monoclinic ZnLaC [C2/m] by r2SCAN -> atomic volume 20 Å³ per atom
tetragonal Ga4Zn4Cu4Y [I4/mmm] by r2SCAN -> atomic volume 15 Å³ per atom
tetragonal FeLaSi [P4/nmm] by r2SCAN -> atomic volume 21 Å³ per atom
orthorhombic Mg3Cs2Te4 [Ibam] by r²SCANh -> atomic volume 38 Å³ per atom